Simulation summary

Calculations on the (100) surface of Fe2CoSn [Cmcm, no. 63] with r2SCAN yield an E_vac − E_F of 4.32 eV.
Calculations on CsZnScSe2S [Cmcm, no. 63] with HSE06 yield a theoretical minimum direct band gap of 2.80 eV and a theoretical E_g^SOC of 2.69 eV.
In experiments on Ba2TiO4 (P21/c), the formation enthalpy is -3.3068 eV/atom (monoclinic, 298 K). With r2SCAN+rVV10, we obtain for Ba2TiO4 [P21/c, no. 14] a formation energy of -3.34 eV/atom.
Calculations on the (010) surface of PdAu9Ta12N10 [Pmm2, no. 25] (slab: large) with RPBE yield a H adsorption energy (RPBE) of -0.27 eV, a ΔE_ads(OH) at the RPBE level of 1.00 eV and a difference in adsorption energy (H minus OH) calculated with the RPBE functional of -1.27 eV.
Calculations on I on Te's site in SiTe4O4F20 [I-4] with the study of a defect in HSE06 (with r2SCAN+rVV10's lattice and size correction) yield a HSE06 dopant donor ionization energy E_C − E_D of 3.52 eV, an E_A − E_VBM of the defect (HSE06) of 4.48 eV and a HSE06-calculated depth ΔE of the deepest defect level from the closer of E_c and E_v of 2.68 eV.
Calculations on the (0001) surface of Ba2CuGa [P63/mmc, no. 194] (slab: large) with RPBE yield a H adsorption energy (RPBE) of -0.36 eV, a ΔE_ads(CO) at the RPBE level of -0.51 eV and a difference in adsorption energy (H minus CO) calculated with the RPBE functional of 0.15 eV.
With r2SCAN, we obtain for Tl3TeO3F3 [Cm, no. 8] a mean atomic volume of 19.3 Å³ per atom.
With r2SCAN, we obtain for the (10-10) surface of Be3TaN3 [P63/mmc, no. 194] an E_surf of 1.99 J m-2.
When Na2Si2O5 (phase not stated) is measured, the formation enthalpy is -591.35 kcal/mol, or -2.8493 eV/atom (298 K, crystalline, from the elements). With r2SCAN, we obtain for Na2Si2O5 [I4/m] a formation energy of -2.66 eV/atom.
Calculations on I-Cu2WS4 [I-42m] with rev-vdW-DF2 yield a magnetic moment per atom of 0.00 Bohr magnetons per atom.
Calculations on CuGaI4 [I-4, no. 82] with r2SCAN yield a formation energy of -0.48 eV/atom.
Calculations on YRh3 [R-3m, no. 166] with r2SCAN yield a crystal density of 9.64 g cm⁻³, an E_compound − E_competing phases of 6 meV/atom, a cohesive energy per atom of 5.69 eV/atom and a Fermi-level density of states of 0.91 per eV per atom.
With r2SCAN+rVV10, we obtain for ordered Ga0.2Al0.8As [I-4, no. 82] a shear modulus μ of 45 GPa and a modulus of elasticity in tension of 113 GPa.
Calculations on BiHgO2I [P4mm, no. 99] with r2SCAN+D4 yield a crystal density of 8.09 g cm⁻³.
With r2SCAN, we obtain for Rb3Bi2(PO4)3 [C2/c] a compression modulus of 51 GPa.
With r2SCAN+rVV10, we obtain for LiGe10MoTe8Se4 [P3m1] a crystal density of 5.91 g cm⁻³, an E_compound − E_competing phases of 101 meV/atom and a cohesive energy per atom of 3.46 eV/atom.